DFT results

DFT-PBE gives Ga3PAsSb (P3m1) a density of states within about 0.4 eV of the Fermi level of 0.041 states/eV per atom.

DFT-PBEsol predicts that ordered NiGe<sub>0.125</sub>Si<sub>0.875</sub> (Cm) has a density of states within about 0.4 eV of the Fermi level of 0.280 states/eV per atom.

rev-vdW-DF2 gives a S<sub>N</sub> center in FeVN<sub>2</sub>Cl<sub>2</sub> (P-6m2) (dopant: S, 12.5%) a density of states within about 0.4 eV of the Fermi level of 0.321 states/eV per atom, a spin polarisation near the Fermi level of -27.50 %, a net spin moment of the cell of 16.3 μB and a largest spin moment on one atom of 3.391 μB.

SCAN predicts that a neutral Sn vacancy (next to 1 Si and 3 Sn) in SiSn (R3m) (32-atom cell) has a density of states within about 0.4 eV of the Fermi level of 0.240 states/eV per atom.

DFT-PBEsol gives ordered TiSi<sub>0.75</sub>Ge<sub>0.25</sub> (Fmmm) a density of states within about 0.4 eV of the Fermi level of 0.612 states/eV per atom.

WC gives a Zn<sub>Mg</sub> center in Au<sub>2</sub>Mg (I4/mmm) (dopant: Zn, 20%) a density of states within about 0.4 eV of the Fermi level of 0.291 states/eV per atom.

DFT (LDA) gives an In<sub>Mg</sub> center in MgNi<sub>2</sub>Ga (Fm-3m) (substitution level 1/8) a density of states within about 0.4 eV of the Fermi level of 0.573 states/eV per atom.

DFT-PBEsol predicts that a neutral V<sub>Ta</sub> center (site 1 of 2) in ordered Ta<sub>0.8</sub>Nb<sub>0.2</sub>N (P-6m2) (calculated in a cell of 40 atoms) has a density of states within about 0.4 eV of the Fermi level of 0.205 states/eV per atom.

DFT-r2SCAN gives a neutral H<sub>i</sub> center in In<sub>4</sub>O<sub>3</sub>Te<sub>3</sub> (P1) (calculated in a cell of 30 atoms) a density of states within about 0.4 eV of the Fermi level of 0.181 states/eV per atom.

DFT-PBEsol gives Ni4BiAs3P4 (P1) a density of states within about 0.4 eV of the Fermi level of 0.313 states/eV per atom and an energy of mixing from NiAsP and NiBiP in the Pca21 structure of 37.33 meV/atom.

DFT (LDA) gives a Ga<sub>Si</sub> center (next to 6 Co, 1 Pd and 6 Si) in Co<sub>3</sub>PdSi<sub>4</sub> (R3) (dopant: Ga, 25%) (remark: doubtful: the average over energy may be far from the value at the Fermi level itself, and can even change the other way) a density of states within about 0.4 eV of the Fermi level of 0.348 states/eV per atom.

PW91 gives an Al<sub>Si</sub> center in K<sub>2</sub>PbSiTe<sub>4</sub> (C2/m) (dopant: Al, 25%) a density of states within about 0.4 eV of the Fermi level of 0.480 states/eV per atom.

DFT-PBE gives a (010)-oriented orthorhombic platinum silicide surface (Pnma) (3.6 Å slab) (remark: doubtful) a density of states within about 0.4 eV of the Fermi level of 0.548 states/eV per atom.

DFT-r2SCAN predicts that a neutral V<sub>Sn</sub> center (site 4 of 4) in tin carbide (SnC) (R3m) (calculated in a cell of 32 atoms) has a density of states within about 0.4 eV of the Fermi level of 0.214 states/eV per atom.

DFT-PBE gives LiPd<sub>7</sub> (Fm-3m) (remark: doubtful) a density of states within about 0.4 eV of the Fermi level of 1.154 states/eV per atom.

DFT-PBEsol predicts that EuGe2-type calcium disilicide has a density of states within about 0.4 eV of the Fermi level of 0.197 states/eV per atom.